{"formula": "isolated slab with 3 metal-atom layers built from bulk ferroelectric Pca21 ZrO2 in the (010) orientation", "case": "polar axis along c, clean surfaces", "xc": "r²SCAN+rVV10", "remark": "not checked against measurements; it may have no barrier to the lower form; only metastable", "mean cation Bader charge Q_B in cation layer 1 from the higher-vacuum-level side [e]": 2.57, "mean cation Bader charge Q_B in cation layer 2 from the higher-vacuum-level side [e]": 2.66, "mean cation Bader charge Q_B in cation layer 3 from the higher-vacuum-level side [e]": 2.58}
{"formula": "substrate-free HfO2 film 6 cation layers thick, cut parallel to the (010) plane of the antipolar Pbca crystal", "case": "Miller indices referred to a 10.0 × 5.2 × 5.0 Å cell, under +3% biaxial strain, clean surfaces", "xc": "r²SCAN+rVV10", "remark": "not checked against measurements", "mean cation Bader charge Q_B in cation layer 1 from the surface, averaged over the upper and lower faces [e]": 2.58, "mean cation Bader charge Q_B in cation layer 2 from the surface, averaged over the upper and lower faces [e]": 2.64, "mean cation Bader charge Q_B in cation layer 3 from the surface, averaged over the upper and lower faces [e]": 2.67}
{"formula": "substrate-free TiO2 film (tetragonal rutile, P42/mnm) with (101) orientation and 4 layers of cations", "case": "clean surface", "xc": "r²SCAN+rVV10", "remark": "not checked against measurements", "mean cation Bader charge Q_B in cation layer 1 from the surface, averaged over the upper and lower faces [e]": 2.29, "mean cation Bader charge Q_B in cation layer 2 from the surface, averaged over the upper and lower faces [e]": 2.35}
{"formula": "a free-standing (011) film of 8 cation layers cut from polar orthorhombic (Pca21) Hf0.5Zr0.5O2", "case": "polar axis c, Hf and Zr in alternate planes, 1×2 cell, with 1 × (O²⁻ added on the positive face and O²⁻ taken off on the negative face) per 75 Å² cell", "xc": "r²SCAN+rVV10", "remark": "not checked against measurements", "mean QTAIM charge of the cations in cation plane 1 from the surface at the positive end of the polarization [e]": 2.59, "mean QTAIM charge of the cations in cation plane 2 from the surface at the positive end of the polarization [e]": 2.66, "mean QTAIM charge of the cations in cation plane 3 from the surface at the positive end of the polarization [e]": 2.67, "mean QTAIM charge of the cations in cation plane 4 from the surface at the positive end of the polarization [e]": 2.67, "mean QTAIM charge of the cations in cation plane 5 from the surface at the positive end of the polarization [e]": 2.67, "mean QTAIM charge of the cations in cation plane 6 from the surface at the positive end of the polarization [e]": 2.66}